DFT results

r2SCAN+U run on Cu₂Mg(PO₄)₂ (space group P1̄, no. 2) finished: V/N = 10.8 Å³/atom
Boltzmann equation in r2SCAN, with Te's mass set to 28.1 run on Sc2SiTe (space group R-3m), temperature: 300, mass of: Te, mass: 28.1 (remark: without scattering by electrons; metallic, and in good metals electrons carry most of the heat; the lattice part leaves out scattering by electrons, so may be too high) finished: κ_L along b at 300 K (r2SCAN, phonon BTE, modified mass for one element) = 19.48 W/mK, c-axis lattice thermal conductivity at 300 K from the Boltzmann transport equation in r2SCAN with the atomic mass of one element altered = 17.31 W/mK
r2SCAN+rVV10 run on Y₂Ni₂Sn (001) (space group Immm, no. 71), without spin polarization finished: vacuum work function = 2.45 eV
r2SCANh run on tetragonal PbTeO₃ (remark: without LO-TO splitting) finished: highest phonon wavenumber at q = 0 (without LO–TO splitting) = 767 cm⁻¹
DFT (r2SCAN) run on Fe₂CoCu (space group I4/mmm, no. 139) finished: compression modulus = 180 GPa
DFT (r2SCAN) run on KGdS₂ (space group R3̄m, no. 166) (remark: without scattering by spins) finished: κ_L along a at 300 K (BTE, r2SCAN) = 5.24 W/mK, lattice thermal cond. κ_latt ∥ b (T = 300 K, r2SCAN, Boltzmann eq.) = 5.24 W/mK, r2SCAN BTE lattice thermal conductivity along c at 300 K = 2.35 W/mK, isotropic average of the lattice thermal conductivity tensor at 300 K without isotopic disorder (phonon Boltzmann equation, r2SCAN meta-GGA) = 4.34 W/mK, r2SCAN-BTE phonon thermal conductivity at 300 K, maximised over all directions = 5.24 W/mK
DFT (r2SCAN) run on Sr₂Au₃Bi (110) (space group Fmmm, no. 69) finished: vacuum work function = 3.50 eV
Boltzmann equation in r2SCAN+rVV10 run on ZnGaAsTe (space group R3m, no. 160) finished: proportion of κ_L due to wave-like phonon tunnelling at 300 K (Boltzmann equation, r2SCAN) = 0.39 %, κ_ph anisotropy ratio (max/min, 300 K, r2SCAN-BTE) = 1.23, κ_lat along the lowest-conductivity axis (T = 300 K, BTE, r²SCAN) = 14.62 W/mK, r2SCAN BTE mode-averaged phonon linewidth normalized by frequency at 300 K = 0.81 %, average κ_lat (r2SCAN+vdW, 300 K) = 16.89 W/mK
DFT (r2SCAN) run on BaBi₂O₅ (space group Cmcm, no. 63) finished: crystallographic density D_x = 7.46 g/cm3, energy above the lowest-energy combination of other phases = 79 meV/atom, energy of cohesion = 4.19 eV per atom, density of states at the Fermi level = 0.06 per eV per atom
linear response in r2SCAN run on CuGePSe (space group R3m, no. 160) finished: electron-phonon coupling constant = 0.14
Boltzmann equation in the hybrid HSE06 run on Mg₃Al₂Se₆ (space group R3, no. 146) finished: ratio of coherences' conductivity κ_C to total lattice thermal conductivity at 300 K (Boltzmann equation, HSE06) = 2.16 %, ratio of maximum to minimum directional lattice thermal conductivity at 300 K from the Boltzmann transport equation with HSE06 = 1.02, lattice thermal conductivity along the least conductive direction at 300 K (BTE, HSE06) = 4.46 W/mK, mode-averaged relative phonon linewidth ⟨Γ/ω⟩ (HSE06 + BTE, 300 K) = 1.29 %, mean phonon thermal conductivity at 300 K from Boltzmann transport with the HSE06 hybrid functional = 4.49 W/mK, κ_l,avg (HSE06, T = 300 K, grain size 20 nm) = 1.4 W/mK
hybrid DFT (HSE06) run on K5AuI4 (space group I4/mmm) finished: theoretical electronic band gap = 3.52 eV